DFT results

DD-RSH-CAM gives iron substituting for beryllium in wurtzite beryllium monoxide (P63mc, no. 186) (remark: less sure for a partly filled d or f shell; the carriers may be the host's own; a charge may not be stable; the host's gap may be too wide; this method missed its lab check) a trap level Et − Ev (+3/+1) of 0.81 eV and a trap depth Ec − Et (+3/+1) of 10.85 eV.
rev-vdW-DF2 gives Al(Me-amd)I2(ads) → AlI2(ads) + Me-amd(ads) on Al-terminated Ni2Al3(10-11) (Me-amd: N,N'-dimethylacetamidinate) (remark: this method missed its lab check; only an estimate, as no saddle converged) an apparent activation barrier, referenced to the gas-phase reactant of -1.54 eV.
ωB97X-D3(BJ) predicts that the gas-phase reaction MoCp2 + SiH3NHSiH3 → MoH(N(SiH3)2)Cp2 (second reactant: a molecular model of an imide bridge; surface modeled: silicon nitride) has a ΔS‡(298 K, 1 bar) from separated reactants on the triplet surface of -168.7 J/(mol K) and a vibrational zero-point energy of the triplet transition state relative to that of the isolated reactants of -3.8 kJ/mol.
PBEsol on rescaled r2SCAN geometries predicts that a freestanding (100) thin film (t = 0.73 nm) of PtAl (P213, no. 198) (6 at. layers, each face Al/Pt-term. and cut 0.92 Å above next Al/Pt layer, ordered F(ads) on top face, 4.2 at./nm², T = 300 K, I ∥ lower-conductance in-plane <100>) (remark: not checked against measurements) has a ballistic-limit G/W of 3.45 G₀/nm, a ballistic conductance per unit cross-sectional area of 0.366 ×10¹⁵ S/m², an area-normalized ballistic conductance relative to bulk of 1.76, an electrical conductivity normalized to the bulk value for the same constant relaxation time of 1.55 and a ballistic conductance relative to the clean film along the same crystal direction of 0.765.